First-principles data

crystal	symmetry	system	method	result
TiN	Fm-3m	ordered P-for-N substitution (1 per 8 N sites), neutral Ti8N7P cell of symmetry Fm-3m, in tension along [100], other stresses relaxed	r2SCAN	σ_true at 1% tensile strain 4.74 GPa; σ_true at 2.5% tensile strain 10.9 GPa; σ_true at 5% tensile strain 18.9 GPa; σ_true at 7.5% tensile strain 24.7 GPa; σ_true at 10% tensile strain 28.6 GPa; σ_true at 12.5% tensile strain 30.1 GPa
cubic SiC	F-43m	uniaxial strain ⊥ (111), zero transverse strain	PBEsol	σ_true at 18% tensile strain 46.3 GPa